Computed values

Al2InAs2Sb (P3m1), neutral antimony monovacancy (V_Sb) (next to 4 In), 48-atom cell by SCAN+rVV10 (remark: doubtful: the moment doesn't fit the electron count, so bands are partly filled on this k-mesh) -> total magnetic moment per cell 0.778 μ_B, maximum atom-resolved spin moment 0.068 μ_B